When orthorhombic ordered Nb0.5Ta0.5Mo2 (space group Cmmm) (+1.5% shear strain between [100] and [001]) is calculated with PBEsol, the minimum optical phonon frequency ω_min at the Γ point (imaginary modes negative) is 162.2 cm-1.

We ran r²SCAN+D3(BJ) on triclinic HgHBr (space group P1) (on the lattice of HgHI) and found that its minimum optical phonon frequency ω_min at the Γ point (imaginary modes negative) is -61.36 cm-1.

When rhombohedral CsAlC2S6 (space group R-3) is calculated with r2SCAN, the minimum optical phonon frequency ω_min at the Γ point (imaginary modes negative) is 33.65 cm-1, the average ε∞ is 4.770 and the long-wavelength index of refraction (isotropic average) is 2.184.

We ran PET-MAD-S 1.6 (machine-learned potential) on tetragonal MgZnAl (space group I4mm) and found that its minimum optical phonon frequency ω_min at the Γ point (imaginary modes negative) is 132.0 cm-1.

When CsAgS (space group P63/mmc) is calculated with PBEsol, the minimum optical phonon frequency ω_min at the Γ point (imaginary modes negative) is 46.99 cm-1.

We ran BLYP on Rb2Mg2PSb (space group P4mm) and found that its minimum optical phonon frequency ω_min at the Γ point (imaginary modes negative) is 55.49 cm-1.

When tetragonal ordered AuBr0.5I0.5 (space group P-421m) (+0.5% uniaxial strain along [110]) is calculated with rVV10, the minimum optical phonon frequency ω_min at the Γ point (imaginary modes negative) is 20.70 cm-1.

We ran PBEsol on rhombohedral Sr2AuO2F (space group R-3m) and found that its minimum optical phonon frequency ω_min at the Γ point (imaginary modes negative) is 56.88 cm-1.

When hexagonal YZrCu2Al2 (space group P-6m2) is calculated with PET-MAD-S 1.6 (machine-learned potential), the minimum optical phonon frequency ω_min at the Γ point (imaginary modes negative) is 118.7 cm-1.

When orthorhombic ordered Mg3In0.5Al0.5 (space group Amm2) is calculated with PET-OMAD-S (machine-learned potential), the minimum optical phonon frequency ω_min at the Γ point (imaginary modes negative) is 74.14 cm-1.

When trigonal HfPtS2Se2 (space group P-3m1) is calculated with optB88-vdW, the minimum optical phonon frequency ω_min at the Γ point (imaginary modes negative) is 33.14 cm-1.

We ran r2SCAN on trigonal BaMg5P4 (space group P-3m1) (+2.25% uniaxial strain along [1-100], other dimensions held) and found that its minimum optical phonon frequency ω_min at the Γ point (imaginary modes negative) is 68.79 cm-1, its average ε∞ is 7.684 and its long-wavelength index of refraction (isotropic average) is 2.772.